crystal & case & method & remark & result \\
\hline
surface reaction CH3C_ads → CH3_ads + C_ads over Rh(100) & - & harmonic transition-state theory on r2SCAN+rVV10//rev-vdW-DF2 & the same calculation in rev-vdW-DF2 missed its lab check on barriers & log10 of the forward rate constant in s⁻¹ (200 °C) 1.2; log10 of the forward rate constant in s⁻¹ (300 °C) 3.3; log10 of the forward rate constant in s⁻¹ (400 °C) 4.8; log10 of the backward rate constant in s⁻¹ (300 °C, per site at unit coverages) 2.8 \\
reaction Ru(CH2CHCHCH2)(PhEt)* + O* → Ru(CH2CHCHCH)(PhEt)* + OH* on Ru(0001) & PhEt: ethylbenzene & harmonic transition-state theory on r2SCAN+rVV10//rev-vdW-DF2 & the same calculation in rev-vdW-DF2 missed its lab check on barriers; a bond is so stretched that an adsorbate may be little more than its pieces; the barrier may be far too high, as the path may not begin at the reactant's lowest pose & log10 of the forward rate constant in s⁻¹ (200 °C, per site at unit coverages) -4.1; log10 of the forward rate constant in s⁻¹ (300 °C, per site at unit coverages) -1.4; log10 of the forward rate constant in s⁻¹ (400 °C, per site at unit coverages) 0.6 \\
HCOOH* dissociation to CHOH* + O* on CO/Mo(110) with 10.7 CO species/nm² & 1.12 nm² cell & harmonic transition-state theory on r2SCAN+rVV10//rev-vdW-DF2 & the same calculation in rev-vdW-DF2 missed its lab check on clean surfaces' barriers & log10 of the forward rate constant in s⁻¹ (200 °C) 5.3; log10 of the forward rate constant in s⁻¹ (300 °C) 6.6; log10 of the forward rate constant in s⁻¹ (400 °C) 7.5; log10 of the backward rate constant in s⁻¹ (300 °C, per site at unit coverages) -0.1 \\
the reaction CH2C(O)O* + O* → CHC(O)O* + OH* on Ir(100) & - & harmonic transition-state theory on r2SCAN+rVV10//rev-vdW-DF2 & the same calculation in rev-vdW-DF2 missed its lab check on barriers & log10 of the forward rate constant in s⁻¹ (200 °C, per site at unit coverages) 1.1; log10 of the forward rate constant in s⁻¹ (300 °C, per site at unit coverages) 3.1; log10 of the forward rate constant in s⁻¹ (400 °C, per site at unit coverages) 4.6; log10 of the backward rate constant in s⁻¹ (300 °C, per site at unit coverages) 0.4 \\